First-principles data

We ran optB88-vdW on neutral Se$_\text{Mo}$ in NbMoS$_2$Se$_2$ in P$\bar{6}$m2 (24-atom supercell, elemental reference states) (remark: doubtful: it includes the strain energy of another functional's geometry) and found that its formation enthalpy is 5.1 eV.
We ran WC on neutral Al$_\text{Ga}$ in GaAl$_3$As$_4$ in P2/m (32-atom supercell, elemental reference states) (remark: doubtful: it includes the strain energy of another functional's geometry) and found that its formation enthalpy is -0.6 eV.
We ran r²SCAN+rVV10 on neutral P$_\text{In}$ in InBP$_2$ in R3m (28-atom supercell, elemental reference states) and found that its formation enthalpy is -0.2 eV.
We ran PET-OMAD-S (machine-learned potential) on a neutral N vacancy (next to 1 Nb, 4 Ta and 1 Ti) in TiTa2Nb2N5 in I4/mmm (50-atom cell, from the pure elements) and found that its formation enthalpy is 1.0 eV.
We ran DFT (PBEsol) on a neutral Na-on-Li antisite in NaLiNb2O6 in R3 (40-atom cell, from the pure elements) and found that its formation enthalpy is 0.4 eV.
We ran DFT (PBE) on neutral Ta$_\text{i}$ in Ta$_5$NbN$_3$ in Cm (27-atom supercell, elemental reference states) and found that its formation enthalpy is 9.3 eV.
We ran optB88-vdW on neutral H$_\text{i}$ in 2H-WSe$_2$ (supercell size: 24 atoms, chemical potential limit: W-rich) (remark: doubtful: it includes the strain energy of another functional's geometry) and found that its formation enthalpy is 1.2 eV.
When a neutral Re-on-Hf antisite in HfRe2 in P63/mmc (36-atom cell, Re-rich) is calculated with PET-OMat-S (machine-learned potential), the formation enthalpy is 1.2 eV.
When neutral Si$_\text{P}$ in chalcopyrite MgSiP$_2$ (32-atom supercell, elemental reference states) is calculated with PET-OMat-S (machine-learned potential), the formation enthalpy is 2.0 eV.
When neutral In$_\text{La}$ in L21 LaCu$_2$In (32-atom supercell, elemental reference states) is calculated with r2SCAN meta-GGA (remark: doubtful: it includes the strain energy of another functional's geometry), the formation enthalpy is 1.3 eV.
We ran r2SCAN meta-GGA on neutral V$_\text{Sn}$ (site 1 of 2) in Sn$_3$GeO$_8$ in Cmmm (48-atom supercell, elemental reference states) and found that its formation enthalpy is 13.1 eV.
When neutral Mo$_\text{Al}$ (next to 8 Al, 2 Mo and 2 Ti) in TiMoAl$_6$ in C2/m (24-atom supercell, elemental reference states) is calculated with rev-vdW-DF2 (remark: doubtful: it includes the strain energy of another functional's geometry), the formation enthalpy is 1.4 eV.
We ran PBE+D3(BJ) on a neutral Se vacancy in WTaS2Se2 in P-6m2 (24-atom cell, from the pure elements) and found that its formation enthalpy is 2.5 eV.
We ran DFT (PBEsol) on neutral V$_\text{Se}$ (next to 3 Cu and 1 Zn) in CuZnSe$_2$ in R3m (28-atom supercell, elemental reference states) and found that its formation enthalpy is 1.5 eV.
We ran DFT (PBE) on a neutral Ti vacancy in B2 TiRu in Pm-3m (32-atom cell, Ti-rich) and found that its formation enthalpy is 3.8 eV.
We ran PET-OMat-S (machine-learned potential) on neutral V$_\text{Si}$ (site 2 of 2) in Nb$_2$Si$_3$C$_5$ in Cm (30-atom supercell, elemental reference states) and found that its formation enthalpy is 2.2 eV.
We ran RPBE on neutral V$_\text{O}$ (next to 1 Hf and 2 Ti) in HfTi$_2$GeO$_8$ in P2/m (24-atom supercell, elemental reference states) (remark: doubtful: it includes the strain energy of another functional's geometry) and found that its formation enthalpy is 5.0 eV.
When neutral V$_\text{Zr}$ in HfZrGe$_2$S$_2$ in P4mm (24-atom supercell, elemental reference states) is calculated with DFT (PBE), the formation enthalpy is 3.4 eV.
When neutral V$_\text{Si}$ (site 1 of 4) in SnSi$_4$Ge$_5$ in R3m (30-atom supercell, elemental reference states) is calculated with DFT (PBEsol), the formation enthalpy is 2.5 eV.
When neutral H$_\text{i}$ in Ta$_3$TiSi$_8$ in C222 (24-atom supercell, elemental reference states) is calculated with DFT (PBEsol), the formation enthalpy is 0.9 eV.
When neutral V$_\text{O}$ (next to 3 Si) in SnSi$_3$O$_8$ in Cmmm (24-atom supercell, elemental reference states) is calculated with r2SCAN meta-GGA, the formation enthalpy is 6.7 eV.
When neutral V$_\text{Cu}$ (10-fold site) in Ir$_2$AgCu$_2$Al$_5$ in Cm (30-atom supercell, elemental reference states) is calculated with PET-OMAD-S (machine-learned potential), the formation enthalpy is 1.2 eV.
We ran DFT (PBEsol) on neutral V$_\text{Br}$ in rocksalt AgBr (supercell size: 32 atoms, chemical potential limit: Ag-rich) and found that its formation enthalpy is 0.7 eV.
When neutral V$_\text{O}$ (site 3 of 3) in SiO$_2$ in Ima2 (supercell size: 36 atoms, chemical potential limit: Si-rich) is calculated with r²SCAN+D3(BJ)-ATM (remark: doubtful: it includes the strain energy of another functional's geometry), the formation enthalpy is 1.3 eV.